With SG4, we obtain for As_Si (site 2 of 10) in GeSi10C (P3m1, No. 156) (substitution level 1/40) a calculated occupied-unoccupied gap of 0.000 eV.
With r2SCAN+D3(BJ), we obtain for O_i[0] in Ti6Ga2O (Fm-3m, No. 225) (36-atom simulation cell) a calculated occupied-unoccupied gap of 0.000 eV.
Calculations on Vac_As[0] in Nowotny–Juza LiZnAs (48-atom simulation cell) with r2SCAN+D4 yield a calculated occupied-unoccupied gap of 0.000 eV.
With HSE06, we obtain for Zn_In in ordered In0.5Al0.5BP2 (Pmm2, No. 25) (substitution level 1/4) a calculated occupied-unoccupied gap of 0.000 eV.